{"compound": "(2×2)-O/Ru(0001) (0.25 ML, hcp hollow)", "system": "surface Ru atom (bonded to O and 9 Ru, and to Cl of the adsorbate; 1.1 Å below the adsorbate-free surface's top heavy atom; one of 6 alike) beside reacted GaCl3 (split into ClGa (on Ru) and 2 × Cl (on Ru)), coverage 0.99 per nm²", "method": "r²SCAN ΔSCF on r²SCAN+rVV10 geometries", "remark": "its lab check passed, but had no case like this; other products may be lower", "core-level Ru 3d5/2 binding energy (from the Fermi level, calibrated to one measured line) [eV]": 280.25, "core-level Ru 3d5/2 binding-energy shift (relative to the substrate's own line) [eV]": 0.26, "initial-state part of the Ru 3d5/2 shift (relative to the substrate's own line) [eV]": 0.30, "final-state (screening) part of the Ru 3d5/2 shift (relative to the substrate's own line) [eV]": -0.04}
{"compound": "bare RuAl(110) surface", "system": "surface Ru atom (bonded to H, 6 Al and 4 Ru, and to C of the adsorbate; 0.1 Å above the adsorbate-free surface's top heavy atom) beside reacted SiMe3Cl (split into C2H6Si (on Ru), CH3 (on Ru) and Cl (on Al and Ru)), coverage 1.00 per nm²", "method": "RPBE ΔSCF on r²SCAN+rVV10 geometries", "remark": "its lab check passed, but had no case like this; its calibration, in a metal, may not carry over; other products may be lower", "core-level Ru 3d5/2 binding energy (from the Fermi level, calibrated to one measured line) [eV]": 278.81}